{"formula": "Cr3 Ta4", "sg": "P6/mmm, #191", "xc": "hybrid DFT (HSE06)", "elastic modulus C33 [GPa]": 399.8, "elastic modulus C44 [GPa]": 63.52, "Poisson's ratio (Voigt–Reuss–Hill average)": 0.345, "longitudinal sound velocity vl (polycrystalline) [km s⁻¹]": 5.063, "transverse acoustic velocity vT in polycrystalline form [km s⁻¹]": 2.466, "elastic Debye temperature θD [K]": 332.6}
{"formula": "Sc4Ga2CN", "sg": "P-3m1", "xc": "DFT-PBEsol", "elastic modulus C33 [GPa]": 207.9, "elastic modulus C44 [GPa]": 63.35, "Poisson's ratio (Voigt–Reuss–Hill average)": 0.225, "longitudinal sound velocity vl (polycrystalline) [km s⁻¹]": 6.663, "transverse acoustic velocity vT in polycrystalline form [km s⁻¹]": 3.968, "elastic Debye temperature θD [K]": 518.5}
{"formula": "CoPtSi4", "sg": "R-3m", "xc": "DFT-PBEsol", "elastic modulus C33 [GPa]": 264.5, "elastic modulus C44 [GPa]": 52.85, "direction-averaged Drude plasma frequency [eV]": 4.964, "free-carrier plasma energy in the ab plane [eV]": 5.196, "Drude ħω_p (c-axis component) [eV]": 4.464, "product of resistivity and electron mean free path, averaged over directions [10⁻¹⁶ Ω m²]": 17.17}
{"formula": "TiTeH2", "sg": "R-3m", "xc": "rVV10", "elastic modulus C33 [GPa]": 56.84, "elastic modulus C44 [GPa]": 3.95, "Poisson's ratio (Voigt–Reuss–Hill average)": 0.324}
{"formula": "Al1 Mn1 Os1", "sg": "P4/nmm, #129", "xc": "DFT-PBEsol", "elastic modulus C33 [GPa]": 287.7, "elastic modulus C44 [GPa]": 201.4, "Poisson's ratio (Voigt–Reuss–Hill average)": 0.272, "longitudinal sound velocity vl (polycrystalline) [km s⁻¹]": 5.998, "transverse acoustic velocity vT in polycrystalline form [km s⁻¹]": 3.357, "elastic Debye temperature θD [K]": 480.1}
{"formula": "Ni6 Sb1 Si1", "sg": "P4/mmm, #123", "xc": "HISS", "elastic modulus C33 [GPa]": 311.4, "elastic modulus C44 [GPa]": 103.9, "Poisson's ratio (Voigt–Reuss–Hill average)": 0.326, "longitudinal sound velocity vl (polycrystalline) [km s⁻¹]": 6.021, "transverse acoustic velocity vT in polycrystalline form [km s⁻¹]": 3.061, "elastic Debye temperature θD [K]": 456.2}
{"formula": "N1 Ti6", "sg": "P-31m, #162", "xc": "DFT-PBEsol", "elastic modulus C33 [GPa]": 249.3, "elastic modulus C44 [GPa]": 63.17, "Poisson's ratio (Voigt–Reuss–Hill average)": 0.289, "longitudinal sound velocity vl (polycrystalline) [km s⁻¹]": 6.971, "transverse acoustic velocity vT in polycrystalline form [km s⁻¹]": 3.796, "elastic Debye temperature θD [K]": 511.7}
{"formula": "Ru2CuAl3", "sg": "P4/mmm", "xc": "DFT-PBEsol", "elastic modulus C33 [GPa]": 319.1, "elastic modulus C44 [GPa]": 107.1, "Poisson's ratio (Voigt–Reuss–Hill average)": 0.255, "longitudinal sound velocity vl (polycrystalline) [km s⁻¹]": 6.675, "transverse acoustic velocity vT in polycrystalline form [km s⁻¹]": 3.829, "elastic Debye temperature θD [K]": 537.0}
{"formula": "MgHgZn2Se4", "sg": "I-42m", "xc": "hybrid DFT (HSE06)", "elastic modulus C33 [GPa]": 76.57, "elastic modulus C44 [GPa]": 29.87, "Poisson's ratio (Voigt–Reuss–Hill average)": 0.326, "longitudinal sound velocity vl (polycrystalline) [km s⁻¹]": 3.921, "transverse acoustic velocity vT in polycrystalline form [km s⁻¹]": 1.993, "elastic Debye temperature θD [K]": 226.2}
{"formula": "Al1 As1 Ru1", "sg": "P4/nmm, #129", "xc": "hybrid DFT (HSE06)", "elastic modulus C33 [GPa]": 335.4, "elastic modulus C44 [GPa]": 59.65, "Poisson's ratio (Voigt–Reuss–Hill average)": 0.273, "longitudinal sound velocity vl (polycrystalline) [km s⁻¹]": 6.055, "transverse acoustic velocity vT in polycrystalline form [km s⁻¹]": 3.381, "elastic Debye temperature θD [K]": 447.9}
{"formula": "C1 Ni1 Rh2 Zn1", "sg": "P4/mmm, #123", "xc": "HISS", "elastic modulus C33 [GPa]": 392.8, "elastic modulus C44 [GPa]": 83.13, "Poisson's ratio (Voigt–Reuss–Hill average)": 0.308, "longitudinal sound velocity vl (polycrystalline) [km s⁻¹]": 6.360, "transverse acoustic velocity vT in polycrystalline form [km s⁻¹]": 3.347, "elastic Debye temperature θD [K]": 490.6}
{"formula": "Al3 La2 Pt1", "sg": "R-3m, #166", "xc": "DFT-PBEsol", "elastic modulus C33 [GPa]": 142.4, "elastic modulus C44 [GPa]": 47.00, "direction-averaged Drude plasma frequency [eV]": 4.098, "free-carrier plasma energy in the ab plane [eV]": 3.909, "Drude ħω_p (c-axis component) [eV]": 4.452, "product of resistivity and electron mean free path, averaged over directions [10⁻¹⁶ Ω m²]": 16.18}
{"formula": "Nb1 Pt1 Si2", "sg": "P4/nmm, #129", "xc": "hybrid DFT (HSE06)", "elastic modulus C33 [GPa]": 285.4, "elastic modulus C44 [GPa]": 106.1, "Poisson's ratio (Voigt–Reuss–Hill average)": 0.255, "longitudinal sound velocity vl (polycrystalline) [km s⁻¹]": 5.981, "transverse acoustic velocity vT in polycrystalline form [km s⁻¹]": 3.429, "elastic Debye temperature θD [K]": 458.8}
{"formula": "Br6 Cs1 Ge1 Sb1", "sg": "P312, #149", "xc": "DFT-PBEsol", "elastic modulus C33 [GPa]": 11.71, "elastic modulus C44 [GPa]": 4.98, "Poisson's ratio (Voigt–Reuss–Hill average)": 0.360, "longitudinal sound velocity vl (polycrystalline) [km s⁻¹]": 2.122, "transverse acoustic velocity vT in polycrystalline form [km s⁻¹]": 0.991, "elastic Debye temperature θD [K]": 97.23}
{"formula": "Ag1 Ca1 Cu1 Si2", "sg": "I-4m2, #119", "xc": "DFT (LDA)", "elastic modulus C33 [GPa]": 189.6, "elastic modulus C44 [GPa]": 56.94, "Poisson's ratio (Voigt–Reuss–Hill average)": 0.283, "longitudinal sound velocity vl (polycrystalline) [km s⁻¹]": 5.670, "transverse acoustic velocity vT in polycrystalline form [km s⁻¹]": 3.121, "elastic Debye temperature θD [K]": 404.6}
{"formula": "Bi2Sn3As6", "sg": "R3m", "xc": "DFT-PBEsol", "elastic modulus C33 [GPa]": 73.60, "elastic modulus C44 [GPa]": 41.99, "Poisson's ratio (Voigt–Reuss–Hill average)": 0.264, "longitudinal sound velocity vl (polycrystalline) [km s⁻¹]": 3.628, "transverse acoustic velocity vT in polycrystalline form [km s⁻¹]": 2.054, "elastic Debye temperature θD [K]": 233.8}
{"formula": "N6 Ti1 V1 Zr4", "sg": "P3m1, #156", "xc": "DFT-PBEsol", "elastic modulus C33 [GPa]": 452.3, "elastic modulus C44 [GPa]": 201.2, "Poisson's ratio (Voigt–Reuss–Hill average)": 0.258, "longitudinal sound velocity vl (polycrystalline) [km s⁻¹]": 8.378, "transverse acoustic velocity vT in polycrystalline form [km s⁻¹]": 4.782, "elastic Debye temperature θD [K]": 715.5}
{"formula": "Al8 Cu1 Ru1 W2", "sg": "P312, #149", "xc": "DFT-PBEsol", "elastic modulus C33 [GPa]": 256.2, "elastic modulus C44 [GPa]": 79.34, "Poisson's ratio (Voigt–Reuss–Hill average)": 0.382}
{"formula": "Ir4NiAu", "sg": "P4/mmm", "xc": "hybrid DFT (HSE06)", "elastic modulus C33 [GPa]": 364.6, "elastic modulus C44 [GPa]": 137.3, "Poisson's ratio (Voigt–Reuss–Hill average)": 0.294, "longitudinal sound velocity vl (polycrystalline) [km s⁻¹]": 4.843, "transverse acoustic velocity vT in polycrystalline form [km s⁻¹]": 2.615, "elastic Debye temperature θD [K]": 360.3}
{"formula": "Ni2 Sc1 Si1", "sg": "P6₃/mmc, #194", "xc": "DFT-PBEsol", "elastic modulus C33 [GPa]": 212.9, "elastic modulus C44 [GPa]": 69.00, "Poisson's ratio (Voigt–Reuss–Hill average)": 0.282, "longitudinal sound velocity vl (polycrystalline) [km s⁻¹]": 6.582, "transverse acoustic velocity vT in polycrystalline form [km s⁻¹]": 3.628, "elastic Debye temperature θD [K]": 506.8}
{"formula": "platinum ditelluride", "sg": "P-3m1, #164", "xc": "DFT-PBEsol", "elastic modulus C33 [GPa]": 64.66, "elastic modulus C44 [GPa]": 39.43, "highest zone-center phonon frequency of the computed cell [cm-1]": 170.5, "Poisson's ratio (Voigt–Reuss–Hill average)": 0.251, "longitudinal sound velocity vl (polycrystalline) [km s⁻¹]": 3.373, "transverse acoustic velocity vT in polycrystalline form [km s⁻¹]": 1.945}
{"formula": "F6 Sn1 Sr1", "sg": "R-3, #148", "xc": "SG4", "elastic modulus C33 [GPa]": 23.35, "elastic modulus C44 [GPa]": 20.63, "Poisson's ratio (Voigt–Reuss–Hill average)": -0.113, "longitudinal sound velocity vl (polycrystalline) [km s⁻¹]": 2.607, "transverse acoustic velocity vT in polycrystalline form [km s⁻¹]": 1.935, "elastic Debye temperature θD [K]": 224.7}
{"formula": "Fe1 La3 Sb1", "sg": "P4mm, #99", "xc": "hybrid DFT (HSE06)", "elastic modulus C33 [GPa]": 108.9, "elastic modulus C44 [GPa]": 29.87, "Poisson's ratio (Voigt–Reuss–Hill average)": 0.258, "longitudinal sound velocity vl (polycrystalline) [km s⁻¹]": 3.490, "transverse acoustic velocity vT in polycrystalline form [km s⁻¹]": 1.995, "elastic Debye temperature θD [K]": 215.1}
{"formula": "Ba1 O6 Os2", "sg": "P-31m, #162", "xc": "DFT-PBEsol", "elastic modulus C33 [GPa]": 90.43, "elastic modulus C44 [GPa]": 32.75, "Poisson's ratio (Voigt–Reuss–Hill average)": 0.358, "longitudinal sound velocity vl (polycrystalline) [km s⁻¹]": 4.279, "transverse acoustic velocity vT in polycrystalline form [km s⁻¹]": 2.010, "elastic Debye temperature θD [K]": 273.8}